Calculated properties

[r2SCAN] Y3Ir2Al9 [Immm]: width of hyperbolic range = 0.00 eV, mean interband ε2 from 800 to 2500 nm = 32
[r2SCAN] Y₅RhGa₂ [No. 55]: width of hyperbolic range = 0.00 eV, mean interband ε2 from 800 to 2500 nm = 34
[r2SCAN] CuZn₅ [No. 51]: width of hyperbolic range = 0.00 eV, mean interband ε2 from 800 to 2500 nm = 17
[r2SCAN] CaIrInSn [Cmc21]: width of hyperbolic range = 0.00 eV, mean interband ε2 from 800 to 2500 nm = 26